Task: estimate the SCAN result for Li$_{2}$WO$_{6}$Te [P2$_{1}$/c].
Answer: formation energy -2.03 eV/atom

Q: What does GLLB-SC give for InRbS$_{2}$ [C2/c] (based on the r²SCAN-rVV10 crystal structure)?
A: The computed band gap is 4.23 eV.